Computed values

With PBEsol, we obtain for NaBO$_2$ in Cmc2$_1$, No. 36 (+1.5% uniaxial strain parallel to [010]) a lowest optical phonon frequency at Γ (imaginary shown as negative) of 60.71 cm⁻¹.
Calculations on Cu8PdPt in P4/m (on the lattice of Ir8PdPt) with r²SCAN+SOC yield a calculated band gap E$_g$ of 0.00 eV.
With MACE-MPA-0 (machine-learned potential), we obtain for ZnSc$_4$Zr in P4/mmm, No. 123 a lowest optical phonon frequency at Γ (imaginary shown as negative) of 72.81 cm⁻¹.
With PET-OMat-S (machine-learned potential), we obtain for Cd$_2$Zn$_3$Te$_5$ in I$\bar{4}$m2, No. 119 a volume of 32.1 Å³/atom.
With DSH+SOC, we obtain for PbO$_2$ in I4/m, No. 87 a calculated minimum direct band gap of 2.432 eV.
With PBEsol, we obtain for BaGe$_2$O$_5$ in C2/c, No. 15 a directional harmonic mean hole mass ⟨1/m$_h$*⟩⁻¹ of 3.086 m_0.
With MACE-MPA-0 (machine-learned potential), we obtain for HfIr2Cu in P4/mmm a lowest optical phonon frequency at Γ (imaginary shown as negative) of 110.1 cm⁻¹.
With WC, we obtain for Hf$_3$TaC$_4$ in P4/mmm, No. 123 a volume of 12.0 Å³/atom.